Computed values

a free-standing (100) film of 8 cation layers cut from tetragonal (P42/nmc) HfO2, indexed on a 3.6 × 3.6 × 5.2 Å cell, with 1 × (3 O replaced by 2 N) on each face per 37 Å² cell; r²SCAN on r²SCAN+rVV10 geometries (remark: not checked against measurements; it may have no barrier to the lower form; rough, as the bare film leaves this phase; only metastable); reaction energy ΔE of the bare slab with NH₃, giving off H₂O, per 3 O removed and 2 N incorporated (ΔE < 0 favourable) 5.153 eV
gas-phase dissociation Ru(Me-amd)2(CO)2⁻ → Ru(Me-amd)2(CO)⁻ (rearranged) + CO, Me-amd: N,N'-dimethylacetamidinato; ωB97M-V//ωB97X-D3(BJ) (remark: not checked against measurements); dissociation energy D_0 1.03 eV
Hf(OtBu)4 adsorbed on bare Cu(111), 0.67 intact molecules per nm²; r²SCAN+rVV10; Q_Bader(adsorbate), net -0.10 e; adsorption-induced work function change -1.19 eV
the gas-phase dissociative electron attachment e⁻ + WFCl2 → WFCl⁻ + Cl; PBE0-D3(BJ)//ωB97X-D3(BJ) (remark: not checked against measurements; a ground state's spin is unsure); thermodynamic threshold energy at 0 K 2.84 eV
cubic diamond (carbon), substitutional Tc impurity, most stable configuration of each charge state; HSE06 hybrid DFT; ΔEf (q = +1, EF = E_VBM) at a hydrostatic volume change ΔV/V0 = -1.5% 583 meV; ΔEf (q = +1, EF = E_VBM) at a hydrostatic volume change ΔV/V0 = +1.5% -568 meV; strain-induced change in formation energy of the defect in charge state +1 with the Fermi level at the valence band maximum, most favourable orientation, (001) biaxial strain of -2% 1492 meV; strain-induced change in formation energy of the defect in charge state +1 with the Fermi level at the valence band maximum, most favourable orientation, (001) biaxial strain of +2% -1092 meV; strain-induced shift in formation energy for the lowest-energy defect orientation, uniaxial stress along [110], -1% strain, q = +1, EF = E_VBM 380 meV; strain-induced shift in formation energy for the lowest-energy defect orientation, uniaxial stress along [110], +1% strain, q = +1, EF = E_VBM -275 meV
β-trisilicon tetranitride, Ti at an interstitial site, spin state with total moment 2 μB for defect charge 0 and 1 μB for defect charge -1, metastable form of the defect at charge -1; DD-r²SCAN (remark: one charge is never the lowest (negative U)); configuration coordinate displacement ΔQ for the 0/-1 transition 1.56 amu^½ Å; peak atomic displacement for the 0/-1 charge-state pair 0.09 Å
reversible dissociation of C₄H₇NO₄(aq) to C₄H₆NO₄⁻(aq) and H⁺(aq), ligand, in any protonation state: iminodiacetate; LC-ωPBE-D3(BJ)/SMD//B3LYP-D4 with no outer waters and a literature proton hydration energy (remark: the same calculation in ωB97M-V/SMD missed its lab check; the method's mean absolute error on like measurements is 3.8 log units); pKa value at 25 °C 4.5
alpha-aluminum(III) oxide, F-for-O substitution next to an O vacancy, most stable configuration of each charge state; HSE06 hybrid DFT (remark: the supercell may bias an open shell's anisotropy; not checked against measurements); Fermi level above EV at which the stable charge state changes between 0 and -1, for a hydrostatic volume change of -1.5% 7.193 eV; Fermi level above EV at which the stable charge state changes between 0 and -1, for a hydrostatic volume change of +1.5% 6.966 eV; thermodynamic transition level ε(0/-1) relative to the valence band maximum under -2% biaxial strain in the (001) plane 7.128 eV; thermodynamic transition level ε(0/-1) relative to the valence band maximum under +2% biaxial strain in the (001) plane 6.701 eV; CTL (0/-1) from the valence band edge at -1% strain, [100] uniaxial loading, most favourable orientation 7.088 eV; CTL (0/-1) from the valence band edge at +1% strain, [100] uniaxial loading, most favourable orientation 6.988 eV